DFT results

Br3ClCs2F2Se (space group Fmm2) / r²SCAN+D3(BJ)-ATM / cell volume per atom 31.2 Å³/atom
Ni4SbZn (space group C2/m) / LDA / cell volume per atom 11.9 Å³/atom
Al3Cu2HfNiY2 (space group Amm2) / HSE12s / cell volume per atom 18.1 Å³/atom
CuNi2Ru (space group P-6m2), (11-20) in-plane biaxial strain of -0.5% / HSE03 / cell volume per atom 11.7 Å³/atom
Ag2Cu3Ta (space group P4mm), under 8 GPa pressure / TM (remark: doubtful: the cell isn't fully relaxed) / cell volume per atom 13.6 Å³/atom
TaRhNi4 (space group F-43m), +1.5% biaxial strain in the (001) plane / PBEsol / cell volume per atom 12.0 Å³/atom
HfRu3Zr2 (space group P4/mmm), -3% axial strain in the [001] direction / OFR2 / cell volume per atom 16.6 Å³/atom
AgCdNaS4Si (space group I-4) / HSE06 / cell volume per atom 23.3 Å³/atom
GaNaO4Sn (space group I-4) / MS1 / cell volume per atom 16.1 Å³/atom
AgCdCuS2Se2Sn (space group P1) / LDA / cell volume per atom 23.2 Å³/atom
NiZr3 (space group P4/mmm) / EAM (force field) / cell volume per atom 19.3 Å³/atom
Sc3NiIn2 (space group P4/mmm) / PET-OMat-S (machine-learned potential) / cell volume per atom 20.3 Å³/atom
GaNSr (space group P4/nmm), -3% axial strain in the [100] direction / MACE-MPA-0 (machine-learned potential) / cell volume per atom 19.0 Å³/atom
V3PdCu (space group Fmm2) / SevenNet-0 (machine-learned potential) / cell volume per atom 13.4 Å³/atom
Cl5Rb2STa (space group I4mm) / HSE06 / cell volume per atom 30.2 Å³/atom
Au3TaTe4 (space group P-43m) / SCAN / cell volume per atom 29.5 Å³/atom
Co2Ge2Zr (space group I4/mmm), (110) in-plane biaxial strain of -1.6% / HSE03 / cell volume per atom 13.9 Å³/atom
Ni2InSb (space group P-6m2) / HSE06 / cell volume per atom 17.0 Å³/atom
AlAuS2 (space group P42/m) / MACE-MPA-0+D3(BJ) (machine-learned potential) / cell volume per atom 23.6 Å³/atom
C3Cd3Se (space group P-6m2) / PBEsol / cell volume per atom 16.1 Å³/atom
Re4S4SeTe3 (space group R3m) / MACE-MPA-0 (machine-learned potential) / cell volume per atom 21.3 Å³/atom
Na3Sr3P2Sb (space group P-62m) / r²SCAN+D3(BJ) / cell volume per atom 26.7 Å³/atom
SSe2Si2Te (space group Cm) / PET-MAD-S 1.6+D3(BJ) (machine-learned potential) / cell volume per atom 29.4 Å³/atom
FeZn2Zr3 (space group P4/mmm) / HSE06 / cell volume per atom 18.2 Å³/atom